Computed values

NaY2CuSe4 (space group R3m); r²SCAN; mean atomic volume: 24.3 A^3/atom
YFeC (space group No. 139); r²SCAN; largest site-resolved magnetic moment: 2.31 μB; saturation magnetisation μ_0M_s: 0.00 T; magnitude of the spin polarization at the Fermi level: 0.0 %
LiAlS2 (space group No. 122); G₀W₀@r²SCAN; calculated direct–fundamental quasiparticle gap difference (G₀W₀, electron–hole interaction neglected): 0.00 eV
Na2BaCoV2O8 (space group P-3); r²SCAN+U; density: 4.21 g/cm^3; ΔE vs. competing phases: -36 meV/atom